PBEsol on HSE06 geometries predicts that substitutional Zn paired with a F interstitial defect in diamond cubic silicon (space group Fd-3m) (charge 0, spin 1/2, about Cs symmetry, nucleus: Si with 4 Si at 2.35 to 2.36 Å, 5.77 Å from the atom with the most spin) (remark: the isotropic part lacks core polarization) has an isotropic ²⁹Si hyperfine parameter A_iso of -9.06 MHz and an anisotropic part b of the silicon-29 hyperfine interaction (where A∥ = a + 2b) of -1.49 MHz.